crystal  space group  case  functional  remark  result
amorphous HfO2 on amorphous In3GaZn2O8  -  O atom (bonded to 1 Ga at 1.97 Å and 2 Hf at 2.09 to 2.16 Å; 2.5 Å from the defect's centre; 0.6 Å into the amorphous HfO2 from the interface) at an O vacancy (charge 0; 0.5 Å into the amorphous In3GaZn2O8 from the interface) in a stack  HSE06 ΔSCF  atoms' shifts narrowly missed their lab check; one small model of the interface  O 1s core-level shift with respect to the mean binding energy in the interior of a-HfO2 without the defect 0.00 eV
Zn2SnO4 (P4122) doped with 1.5×10^21 cm^-3 Ta on Zn sites (6.25% substitution)  -  neutral impurity under periodic boundary conditions, site surrounded by 6 O, site-symmetry group 1, cell held at the undoped r2SCAN lattice, without spin-orbit coupling  TASK on r²SCAN geometries  not checked against measurements; its carriers are neither clearly free nor bound  calculated mean energy of the lowest minority-spin impurity band in the gap above the valence band edge 0.13 eV; calculated lowest minority-spin in-gap impurity band, lower edge relative to the valence band maximum 0.02 eV; calculated E_top − E_VBM of the lowest minority-spin in-gap impurity band 0.23 eV; filling of the lowest minority-spin dopant-induced band in the energy gap 100 %; percentage of the lowest minority-spin impurity band in the gap residing on Ta 1 %; projection of the lowest minority-spin in-gap impurity band onto the atoms adjacent to Ta 8 %
wurtzite GaN  P63mc, hexagonal  magnesium–germanium complex (MgGa–GeGa), charge 0, C1 symmetry, local vibrational mode: the 4th highest of 4, in a phonon gap  r2SCAN  its lab check passed, but had no case like this  change in harmonic vibrational wavenumber when magnesium-26 replaces magnesium-24 in the defect center -5.2 cm⁻¹
a regular Si-Si bond with added Cl near the interface of SiO2 on Si0.75Ge0.25(001) strained to Si  -  1.6 Å into the Si0.75Ge0.25 from interface 1  HSE06  one site in one model; the passivant doesn't stay bonded at the defect; its depth differs with its charge; not checked against measurements  E_bind(Cl) (isolated-atom reference, exothermic positive, E_F = E_CBM of Si0.75Ge0.25) 1.94 eV
pristine Cu(111)  -  C atom (bonded to 3 H and O; one of 4 alike) of intact adsorbed Si(OMe)4, adsorbed at a surface density of 1.14 × 10¹⁴ per cm²  r²SCAN on r²SCAN+rVV10 geometries  -  Bader atomic charge q(C) in the electronic ground state 0.46 e; difference between the highest and lowest initial-state C 1s shifts of like atoms 0.26 eV
hexagonal Os  P63/mmc, hexagonal  Os monovacancy at an I₂-type intrinsic stacking fault on the (0001) plane  PBEsol on r²SCAN geometries  not checked against measurements; the reference site may not be converged  segregation energy at the site closest to the fault plane (negative = bound) -0.301 eV
the product complex of the gas-phase ligand exchange Hf(CH3)2F2 + Al(CH3)3 → Hf(CH3)3F + Al(CH3)2F  -  singlet  ωB97X-D3(BJ)  -  Hf–F distance (bond broken in the reaction) 2.15 Å; Mayer bond index of the Hf-F bond that the reaction cleaves 0.44; Al–C distance (bond broken in the reaction) 2.02 Å; Mayer bond index of the Al-C bond that the reaction cleaves 0.85; hafnium–carbon distance for the bond that the reaction forms 2.70 Å; MBO of the Hf–C bond that forms in the reaction 0.25
Cu2O  Pn-3m  Cl on O's site next to Zn on Cu's site, in its lowest form at each charge  HSE06  the supercell may bias an open shell's anisotropy; not checked against measurements  defect level E(+1/0) − E_v, hydrostatic strain with ΔV/V₀ = -1.5% 0.567 eV; defect level E(+1/0) − E_v, hydrostatic strain with ΔV/V₀ = +1.5% 0.861 eV; defect level (+1/0) above E_v with -2% biaxial strain in the (001) plane, in the energetically preferred orientation 0.710 eV; defect level (+1/0) above E_v with +2% biaxial strain in the (001) plane, in the energetically preferred orientation 0.719 eV; (+1/0) charge transition level above the VBM at -1% strain under uniaxial stress along [110], most favorable defect orientation 0.663 eV; (+1/0) charge transition level above the VBM at +1% strain under uniaxial stress along [110], most favorable defect orientation 0.671 eV
low-cristobalite SiO2(101) (single-silanol coverage: 4.9 nm⁻²)  -  band of the C-C stretch of CH bonded to two C and Ru (the lower in wavenumber of 2 such; one mode per cell) at the reacting site before the step O-Ru(C5H5)* + H2O + H2O → O-Ru(OH)* + CpH + H2O (earlier: RuCp2 binds at O-H and loses Cp as CpH), simulation cell of 1.6 nm²  r²SCAN+rVV10  such values missed their lab check in r2SCAN+rVV10  harmonic frequency 1119 cm⁻¹; harmonic band position after H → D exchange 1061 cm⁻¹
cubic C  Fd-3m, cubic  oxygen replacing carbon at the Shockley partial of 30° character, Burgers vector 1/6⟨112⟩, line along ⟨110⟩, glide plane (111), core structure: glide set, with its core atoms paired along the line, one defect per 10.1 Å of line  r2SCAN  -  distance between O and its closest neighboring atom at the core, charge 0 1.40 Å; Löwdin Q(O), core site, charge state 0 -0.31 e; separation between the most favourable binding site and the centre of the dislocation core in charge state 0 2.6 Å; excess Voronoi volume of its most stable site in the clean dislocation core, for charge state 0 -2.7 %
transition state of the gas-phase addition Ta((CH3)3CN)(N(CH3)2)3 + BCl3 → Ta(BCl2NC(CH3)3)(N(CH3)2)3Cl  -  step 1 of the 2-step singlet mechanism  ωB97X-D3(BJ)  -  imaginary frequency magnitude 101 cm⁻¹; Hirshfeld fragment charge (first reactant) -0.04 e
bare non-crystalline Al2O3  -  one impact of a neutral 15 eV Ar atom, incidence along the surface normal, lateral distance 0.79 Å to the O atom 0.6 Å below the top and 0.88 Å to the Al atom 1.2 Å below the top, slab temperature 0 K  r²SCAN+rVV10 on r²SCAN geometries  not checked against measurements; one trajectory, not a mean; a learned potential made the glass  energy of the relaxed post-impact slab and all outgoing species at rest, relative to the initial slab plus the isolated projectile 1.37 eV
ZrN(100) slab, initially bare, with O surface coverage of 7.2 atoms per square nanometre  -  removal of one surface atom as NO(g), cell area 0.84 nm²  RPBE//r²SCAN+rVV10  not checked against measurements; a rebuilt layer, which a real surface needn't reach; an upper bound; the slab may be too thin  removal energy at the easiest site found, with any ligands taken from the surface 7.04 eV
Mg-substituted polar orthorhombic Hf0.25Zr0.75O2 with Mg on 6.25% of cation sites and 3.12% of the O sites vacant to compensate it  -  unstressed, a single quasi-random Zr23Hf7Mg2O62 supercell, uniform P reversal in which polar and spacer layers trade places  r²SCAN+rVV10  -  average anion displacement relative to the cations 0.491 Å; average effective charge carried by an anion during switching -1.98 e
α-In2Se3-type monolayer of Ga2S2Se (S-Ga-Se-Ga-S from the bottom)  -  AbCaB stacking (octahedral metals, centred middle anion), cell fixed to the polar form  r2SCAN  not checked against measurements  total-energy difference E − E(polar) 365.54 meV per 5-atom cell
phosphosilicate glass (PSG) with P:Si = 1:8 (Si32P4O74 model)  -  reaction P=O + H2 → P(H)-OH of one molecule with one P=O bond, reaction at one representative 1.45 Å bond, the attacked phosphorus lying 1.45, 1.57, 1.57 and 1.58 Å from its four bonded O atoms, the double-bonded oxygen joined to 1 P  r²SCAN+rVV10  this method missed its lab check on reaction energies; the glass is a bond-switching model  ΔG_rxn (25 °C, each gas at 1 bar) 1.38 eV; ΔG_rxn (400 °C, each gas at 1 bar) 1.87 eV; ΔG_rxn (900 °C, each gas at 1 bar) 2.53 eV